With HSE06 (partly with r2SCAN force constants) + T-matrix and Boltzmann transport, we obtain for a F-on-As substitution (FAs) in zinc-blende InAs (1×10²⁰ cm⁻³ defects in the +2 charge state, F displaced from the lattice site on relaxation, without phonon–carrier scattering) (remark: the same calculation in r2SCAN missed its lab check on dopants that give free carriers; the defect's scattering is probably a little low) a κ$_{ph}$ at T = 200 K of 12.1 W/mK, a κ$_{ph}$ at T = 400 K of 7.46 W/mK and a κ$_{ph}$ at T = 600 K of 5.49 W/mK.
Calculations on the reaction N-H* + AlHMe2 → N-AlMe2* + H2 (AlHMe2 = hydridodimethylaluminium) on amorphous Si3N4 with 4.3 NH2 and 4.3 NH per nm² (1.16 nm² cell) with optB88-vdW//r2SCAN+rVV10 (remark: not checked against measurements; its edge-sharing tetrahedra may be unusually reactive; one patch of a glass that a learned potential made; the gaseous product is hardly bound there; the slab has a lower form) yield an energy of the adsorbed products relative to the separated reactants of -1.27 eV.
Calculations on thermal atomic layer deposition of molybdenum on Mo(110) from bis(cyclopentadienyl)molybdenum dihydride followed by O$_{2}$ and then CH$_{3}$OH (doses: 10 Pa for 2 s then 100 Pa for 10 s then 100 Pa for 10 s, with 5 s purges) with a mean-field microkinetic model on r2SCAN+rVV10//rev-vdW-DF2 (worse than guessing on published processes) (remark: this model missed its lab check; the model has no sink for the precursor's carbon, so any that stays limits growth; saturation is unsure, as dense layers rebuild the surface; no growth of Mo; that may be false, as this functional puts deposition too far uphill) yield a net areal density of Mo atoms added per cycle at 400 °C of 0.10 atoms/nm².
Calculations on a Hf atom (in C12H15HfS; bonded to 10 C and S, and to O of the surface) of the adsorbed product of the step O-Hf(MeCp)2(OMe)* + H2S → O-Hf(MeCp)2(SH)* + MeOH (earlier: Hf(MeCp)2Me(OMe) binds at O-H and loses Me as CH4) on SiO$_{2}$(101) (α-cristobalite, single SiOH: 4.9 nm⁻²) (adsorbed at an areal density of 0.61/nm²) with r2SCAN ΔSCF on r2SCAN+rVV10 geometries (remark: not checked against measurements; the product may have lower forms; less sure for a transition metal in a compound) yield a core-level Hf 4f7/2 binding-energy shift (relative to Hf bonded to O and 11 C in gaseous Hf(MeCp)2Me(OMe)) of 0.88 eV, an initial-state part of the Hf 4f7/2 shift (relative to Hf bonded to O and 11 C in gaseous Hf(MeCp)2Me(OMe)) of 1.53 eV and a final-state (screening) part of the Hf 4f7/2 shift (relative to Hf bonded to O and 11 C in gaseous Hf(MeCp)2Me(OMe)) of -0.65 eV.
Calculations on a free-standing HfO$_{2}$ slab (parent phase: polar orthorhombic Pca21, orientation: (001), cation layers: 6) (polar c axis, F⁻ adsorption on the positive face and F-for-O substitution on the negative face, 1 of each per 26 Å² surface cell) with r2SCAN on r2SCAN+rVV10 geometries (remark: not checked against measurements; rough, as the bare film leaves this phase) yield an energy change relative to the clean slab per surface charge pair added, with HF uptake and H$_{2}$O release (negative if favourable) of -1.360 eV.
With PBE0-D3(BJ)//ωB97X-D3(BJ), we obtain for electron-attachment-induced dissociation of gaseous HfCl$_{4}$(py) into HfCl$_{3}$(py) and a free Cl⁻ ion (py: pyridine) (remark: not checked against measurements) a 0 K thermochemical threshold energy of 1.03 eV.
With HISS, we obtain for a peroxo species hosting self-trapped holes (charge state +2) in amorphous In-Ga-Zn-O (cation composition 1:1:2) (localized within a few Å of an O site at the valence band maximum, originally coordinated by one Ga (1.84 Å) and two Zn (1.91, 1.97 Å)) (remark: a learned potential made the glass; not checked against measurements, and a related check on crystals missed; one site in one model) a transition level ε(0/+2) measured down from the CBM of 2.20 eV and a transition level ε(0/+2) measured from the VBM of 1.12 eV.
Calculations on a Si-on-Al substitution (SiAl) in CuAl (space group C2/m, No. 12) (2d Wyckoff site of Al, cell setting with β = 125°) with RPBE (remark: not checked against measurements) yield a formation energy relative to the most stable Si site in the extreme Cu-rich limit, where a native defect has zero formation energy of 0.00 eV, a formation energy relative to the most stable Si site in the extreme Al-rich limit, where a native defect has zero formation energy of 0.16 eV and a formation energy above that of the most favorable Si site, for chemical potentials at the middle of their allowed range of 0.00 eV.
With r2SCAN+rVV10, we obtain for wurtzite GaN with La on 33.3% of the cation sites ((0001) film at +1% biaxial strain, one quasi-random Ga32La16N48 cell) (remark: not checked against measurements) a √(C$_{33}$^D/ρ) of 5.77 km/s.
Calculations on the gas-phase reaction SiBrI3 → SiI3 + Br with r2SCAN-D4//PBE0-D3(BJ) (remark: not checked against measurements) yield a reaction enthalpy at 298 K of 331.6 kJ/mol.
Calculations on the polar Pca2₁ phase of Hf$_{0.5}$Zr$_{0.5}$O$_{2}$ with 6.25 cat.% Y and compensating vacancies on 1.56% of O sites (biaxially strained (-1%) (001) film, one Hf$_{15}$Zr$_{15}$Y$_{2}$O$_{63}$ special quasi-random supercell, monodomain state, direction 1 the long axis and direction 3 the polar axis, with P measured from fluorite) with r2SCAN+rVV10 (remark: not checked against measurements) yield a stiffness matrix element C44 of 89 GPa, a stiffness matrix element C55 of 88 GPa and a stiffness matrix element C66 of 127 GPa.
Calculations on bismuth-doped silicon (Fd-3m) with a substitutional dopant concentration of 2.3×10²⁰ cm⁻³ (0.463 at.%) (regularly spaced neutral dopants, constrained to the pristine r2SCAN cell) with r2SCAN (remark: not checked against measurements) yield a spin-orbit-induced change in the band-filling energy E$_{F}$ − E$_{c}$ of the undoped host at equivalent rigid-band electron doping of 0.000 eV.
Calculations on SiH2(NHtBu)2 adsorbed on fluorinated monoclinic ZrO2(-111), with 18.0 F per nm² (coverage 0.75 per nm², intact) with r2SCAN+rVV10 (remark: the surface is metastable, as it has a lower form; a bond of the surface opens) yield a net Bader charge of the adsorbate of 0.20 e and an adsorption-induced vacuum level shift of -0.68 eV.
Calculations on a Ga atom (bonded to 4 O; 2.77 Å from the defect) at interstitial H (charge +1; as a hydroxyl; nearest metals Ga at 2.5 Å, Ga at 2.7 Å, Ga at 2.8 Å, Ga at 2.8 Å and Ga at 2.8 Å) in glassy Ga$_{2}$O$_{3}$ with HSE06 on r2SCAN geometries (remark: such values missed their lab check; a learned potential made the glass) yield a ⁷¹Ga quadrupole coupling C_Q (eQV_zz/h) of 26.3 MHz.
Calculations on a Zn atom (bonded to 3 O and 1 H; to 4 O without the defect; 1.72 Å from the defect) at an O vacancy holding one H (charge -1; as H on metal; the missing O was bonded to 1 In, 1 Ga and 2 Zn; nearest metals Ga at 1.9 Å, Zn at 2.0 Å, In at 2.2 Å, Zn at 2.7 Å and Ga at 3.5 Å) in low-density amorphous InGaZnO$_{4}$ (5.53 g/cm³) with r2SCAN (remark: not checked against measurements; a learned potential made the glass; it may ionize in a larger cell; metals trap two of the electrons, and in HSE06 such forms are almost never as stable as charge +1; without the cell's charged background, about 0.2 eV higher per unit of positive charge; with the core hole its sign may differ) yield an initial-state Zn 1s binding energy relative to the average for zinc in the defect-free film of 0.46 eV and a defect-induced initial-state shift in the Zn 1s binding energy of the same atom of 0.67 eV.
Calculations on the reaction Hf(CH3)3* + F* → Hf vacancy + HfF(CH3)3(g) at a top Hf atom (originally bonded to 6 F) on amorphous-state HfF$_{4}$ (surface area of 1.39 nm² per cell) with r2SCAN+rVV10 (remark: not checked against measurements; one site of one small amorphous model) yield an etch product desorption energy of 2.50 eV.
With PBEsol, we obtain for Ti in the Σ7 (0001) twist grain boundary of HCP Ru (1 solute atom per 1.33 nm²) (remark: the same calculation in r2SCAN missed its lab check) an energy change on moving the solute from a substitutional site in bulk Ru to the most stable segregation site of -0.38 eV.
With r2SCAN, we obtain for the MnP-type NiSi(010) / about 5 Å of melt-quenched TaN / MnP-type NiSi(010) junction (energetically most favorable of 3 small supercell samples, bottom-to-top layer order, in-plane alignment with close-packed rows parallel) (remark: this method missed its lab check; a learned potential made the glass; the film has reacted with the leads) a W$_{sep}$,rigid at the weakest cut of 3.49 J/m^2, a relaxed W$_{sep}$ at the weakest rigid cut of 2.52 J/m^2, a rigid work of separation (between the lower NiSi and the TaN) of 3.64 J/m² and a rigid work of separation (between the TaN and the upper NiSi) of 3.49 J/m².
With HSE06, we obtain for oxygen vacancy defect in an amorphous ZrO$_{2}$ capacitor with top and bottom Pt(111) electrodes (site in the amorphous ZrO$_{2}$ film with 4 Zr bonds, 7.7 Å from the electrode's outermost plane at interface 1, 9.9×10¹³ cm⁻²) (remark: one site in one model; the defect moves or rebonds away from this site; includes another atom's leaving its site; run without spin) a defect charge q for the Fermi level at that of the electrode of 2 e, a Bader electron transfer from the defect to the electrode of 0.87 and a shortest distance across the vacancy, Zr-Zr of 3.21 Å.
With ωB97M-V//ωB97X-D3(BJ), we obtain for gaseous As(SiH3)3 (name: tris(silyl)arsine) a Si 3p component of the MO hosting the attached electron after geometry relaxation of the anion of 38 %, an As 4p component of the MO hosting the attached electron after geometry relaxation of the anion of 34 %, a Si 3s component of the MO hosting the attached electron after geometry relaxation of the anion of 14 %, a H 1s component of the MO hosting the attached electron after geometry relaxation of the anion of 9 % and an RMS orbital radius of the additional electron in the relaxed negative ion of 2.5 Å.
With ωB97X-D3(BJ), we obtain for the gas-phase reaction HCl + Si(OH)(OSiH3)3 → H2O + SiCl(OSiH3)3 (second reactant: a molecular model of a lone silanol; surface modeled: silica) a S(products) − S(reactants) at 298 K and 1 bar of 7.2 J/(mol K) and a change in zero-point energy on reaction of 4.9 kJ/mol.
Calculations on t-phase (P42/nmc) Hf$_{0.5}$Zr$_{0.5}$O$_{2}$ with Al and Si dopants on 6.25% and 3.12% of the cation sites and compensating vacancies on 1.56% of the O sublattice (cell and ions relaxed to zero stress, single Zr$_{15}$Hf$_{14}$Al$_{2}$SiO$_{63}$ SQS cell) with r2SCAN+rVV10 (remark: the tetragonal cell is distorted, and is tetragonal only on average) yield a Si effective coordination number of 4.0, a mean Si bond length of 1.639 Å, an O effective coordination number of 3.1 and a mean O bond length of 2.082 Å.
Calculations on gaseous TaO(NH2)3 (name: triamidooxotantalum) with ωB97X-D3(BJ) yield a tantalum–oxygen distance of 1.719 Å, a Ta–N distance (center to ligand) of 1.997 Å, a N–Ta–N valence angle of 111 ° and a N–Ta–O valence angle of 108 °.
With ωB97M-V//ωB97X-D3(BJ), we obtain for the gas-phase reaction HN(CH3)2 + cyclo[OSiH2OSiH2] → CH3N(CH3)SiH2OSiH2OH (second reactant: a molecular model of a siloxane ring of two Si; surface modeled: silica) an Eckart tunneling correction factor for the highest transition state at 100 °C of 1, an Eckart tunneling correction factor for the highest transition state at 200 °C of 1, an Eckart tunneling correction factor for the highest transition state at 300 °C of 1 and an Eckart tunneling correction factor for the highest transition state at 400 °C of 1.
With LAK on r2SCAN geometries, we obtain for an O atom (of a hydroxyl; neighbours Zn at 2.02 Å (which has 4 O), In at 2.21 Å (6 O), Zn at 2.27 Å (5 O); H at 0.990 Å; 0.99 Å from the defect) at interstitial H (charge +1; as a hydroxyl; nearest metals Zn at 2.4 Å, In at 2.5 Å, Zn at 2.6 Å, In at 2.6 Å and In at 2.7 Å) in non-crystalline In-Zn oxide of metal composition In:Zn = 1:1 (remark: such values missed their lab check; a learned potential made the glass; the sign means little, as η is near 1) a ¹⁷O NMR quadrupolar coupling parameter C_Q of -4.67 MHz and an electric-field-gradient (EFG) asymmetry η of 0.95.
With r2SCAN+rVV10, we obtain for the polar Pca2₁ phase of HfO$_{2}$ with 6.25 cat.% Sc and compensating vacancies on 1.56% of O sites ((111) layer biaxially strained by -2%, one Hf$_{30}$Sc$_{2}$O$_{63}$ quasirandom cell, no configurational averaging) a Sc effective coordination number of 6.3, a mean Sc bond length of 2.121 Å, a Hf effective coordination number of 6.7, a mean Hf bond length of 2.114 Å, an O effective coordination number of 3.4 and a mean O bond length of 2.113 Å.
With r2SCAN+rVV10, we obtain for the tetragonal polymorph (P42/nmc) of HfO$_{2}$ alloyed with silicon on 12.5% of the metal sites with the solute atoms clustered next to one another (fully relaxed Hf$_{28}$Si$_{4}$O$_{64}$ supercell) (remark: this method missed its lab check; the tetragonal cell is distorted, and is tetragonal only on average) a mean static relative permittivity at constant strain of 27.2, a minimum principal static dielectric constant (clamped, constant strain) of 18.6, an intermediate principal value of the clamped static dielectric tensor of 29.0 and an ε$_{max}$^S (static, largest principal value) of 34.1.
With r2SCAN-D4//ωB97X-D3(BJ), we obtain for the bimolecular gas-phase abstraction step CH$_{3}$ + WOF$_{4}$ → CH$_{3}$F + WOF$_{3}$ (remark: the same calculation in ωB97M-V missed its lab check on transition metals' reaction enthalpies; strong spin-orbit coupling is left out) an enthalpy of reaction at 298 K of 110.8 kJ/mol.
Calculations on Ga–Sb bond cleavage in Ga(OH)$_{2}$(H$_{2}$O)-SbH$_{2}$ (a cluster model of GaSb) by OH⁻ in aqueous solution (with 3 extra water molecules treated explicitly, 1 mol L⁻¹ etchant, via hydrolysis) with B3LYP-D4/C-PCM (remark: this method missed its lab check; the metal has fewer neighbors than in many solids, so may react far more easily than its film; the metal may hold too few waters; ωB97M-V's barriers on metals are below measured ones) yield a Gibbs free energy at 25 °C of the upper point relative to the lower point (points taken from the ωB97M-V barrier) of 84.5 kJ/mol.
With ωB97M-V//ωB97X-D3(BJ), we obtain for the gas-phase dissociation TiCl3(NHMe)⁻ → TiCl3⁻ + NHMe (remark: not checked against measurements; unsure, as CCSD(T) disagrees) a dissociation energy D_0 of 3.23 eV.
With ωB97M-V//ωB97X-D3(BJ), we obtain for the gas-phase dissociative ionization e⁻ + CoCl2Br → CoClBr + Cl⁺ + 2 e⁻ (remark: not checked against measurements) a 0 K thermochemical threshold energy of 14.62 eV.
Calculations on fluorine at the coincidence-lattice interface between Rh(111) and the N-terminated (000$\bar{1}$) face of wurtzite-structure AlN (lowest-energy interstitial position, area per solute 0.75 nm², commensurate at 4:3 surface cells, twist angle of 30°, in-plane strains of -0.1% and -0.1% in AlN) with r2SCAN (remark: not checked against measurements; an idealized interface, with no sites tried inside the AlN) yield a ΔE$_{seg}$ (bulk Rh substitutional reference, negative = exothermic segregation) of -0.12 eV.